First-principles data

Er2Zr2O7 [C2/m]
functional: PBEsol
remark: doubtful
hole effective mass mh* harmonically averaged over directions: 7.937 m₀

(110)-oriented tetragonal Cd2OTe surface [#122], 6.1 Å film
functional: r2SCAN
calculated band gap: 1.19 eV

SrCaLaFe3O9 [P3m1]
functional: HSE06
maximum local spin moment: 3.871 μB

ScAl2Si [I-4m2], (100) surface, 9.7 Å film
functional: r2SCAN
γ_surf: 1.31 J/m^2

orthorhombic Hf3ZrTi2Ag6 [#35]
functional: HSE06
formation energy: -0.06 eV atom⁻¹

monoclinic TiMnO4 [#14], point defect Vac_O^0 (next to 2 Mn and 1 Ti), 36-atom cell, from the pure elements
functional: r2SCAN
defect formation energy: 2.85 eV

(11-20)-oriented hexagonal FrYO2 surface [#194], 7.1 Å film
functional: r2SCAN
γ_surf: 0.58 J/m^2

(101)-oriented tetragonal CaCu4Zn4 surface [#87], 15.1 Å film
functional: PBEsol
WF: 4.24 eV

rhombohedral Cd5Hg3S4Se4 [#160], point defect P_Se (site 2 of 4), 1 in 12
functional: r2SCAN
substitutional energy: 1.47 eV

Ti2InN MAX phase
functional: HSE06
electronic DOS in a window of about ±0.4 eV centered on the Fermi energy: 0.382 states/eV per atom

(10-10)-oriented rhombohedral BaZrO3 surface [#167], 6.8 Å film
functional: PET-OMAD-S (machine-learned potential)
γ_surf: 1.28 J/m^2

HfRhGe [P-62m], (10-10) surface, 11.3 Å film
functional: PBEsol
electronic DOS in a window of about ±0.2 eV centered on the Fermi energy: 0.712 states/eV per atom

monoclinic Na8SbSe7 [#8], middle pair
functional: HISS
calculated widest band gap in the vicinity of the Fermi level: 0.698 eV
calculated HOMO-LUMO energy gap ΔEHL: 0.698 eV

monoclinic Mg2Sc3Ag3 [#12], point defect Vac_Ag^0 (14-fold site), 32-atom cell, from the pure elements
functional: HSE06
remark: doubtful: it includes the strain energy of another functional's geometry
defect formation energy: 1.44 eV

SrTiO3 [P21/m], (010) surface, 5.8 Å film
functional: PBEsol
conduction band minimum below the vacuum level: 1.56 eV
measured: SrTiO3 (perovskite, Pm-3m): electron affinity 4.1 eV

cubic ZrFe4Au [#216], point defect Mn_Fe, 1 in 16
functional: PBEsol
substitutional energy: 0.29 eV

Co6Al5Ge [Cmmm], (010) surface, 18.0 Å film
functional: BEEF-vdW
remark: doubtful: it includes the strain energy of another functional's geometry
γ_surf: 2.01 J/m^2

cubic AgCuAl6 [#225], point defect Al_Cu^0, 32-atom cell, from the pure elements
functional: r2SCAN
remark: doubtful
defect formation energy: -0.04 eV

Cu2B2S2TeSe [C2]
functional: PET-OMat-S (machine-learned potential)
formation energy: -0.12 eV atom⁻¹

(010)-oriented orthorhombic Zr2CrN3 surface [#71], 9.0 Å film
functional: r2SCAN
WF: 2.37 eV

trigonal W2SSeTe2 [#156], point defect As_S, 1 in 4
functional: SOGGA
remark: doubtful: it includes the strain energy of another functional's geometry
substitutional energy: 1.54 eV

monoclinic Ca2RuSi2 [#12]
functional: r²SCAN+rVV10
remark: doubtful: it includes the strain energy of another functional's geometry
formation energy: -0.62 eV atom⁻¹

pyrochlore Y2Ir2O7, point defect Se_O (next to 2 Ir), 1 in 28
functional: optPBE-vdW
electronic DOS in a window of about ±0.4 eV centered on the Fermi energy: 0.465 states/eV per atom

Rb2NaMnH6 [P-3m1], (11-20) surface, 8.9 Å film
functional: TASK
net magnetization: 0.40 μB per atom

monoclinic CuFeBr2I2 [#5], point defect He_i^0, 30-atom cell
functional: PBEsol
remark: not the ground state
maximum host-atom displacement: 0.274 angstrom

monoclinic ordered GaTe0.375Se0.625 [#6]
functional: LDA
calculated widest band gap in the vicinity of the Fermi level: 0.353 eV
calculated HOMO-LUMO energy gap ΔEHL: 0.353 eV

tetragonal BeCdHg6Se8 [#111], point defect Vac_Se^0 (next to 1 Be), 32-atom cell
functional: SCAN0
calculated widest band gap in the vicinity of the Fermi level: 2.029 eV
calculated HOMO-LUMO energy gap ΔEHL: 2.029 eV

4Hb-TaS2 [#194]
functional: r²SCAN+D3(BJ)-ATM+SOC
electronic DOS in a window of about ±0.4 eV centered on the Fermi energy: 0.502 states/eV per atom

cubic Mg2Rh6C [#225]
functional: HSE06
electronic DOS in a window of about ±0.4 eV centered on the Fermi energy: 0.502 states/eV per atom

orthorhombic MnSnSb2O8 [#65], point defect Sn_Sb^0, 24-atom cell
functional: HISS
remark: not the ground state
net μ_spin per cell: 9 μB
maximum local spin moment: 4.397 μB

NbCoB2 [Pnma], Rh substituting for Co, 1 in 8
functional: r²SCAN+rVV10
electronic DOS in a window of about ±0.4 eV centered on the Fermi energy: 0.496 states/eV per atom

(010)-oriented monoclinic ZrWMoN2 surface [#9], 10.4 Å film
functional: TM
calculated band gap: 0.00 eV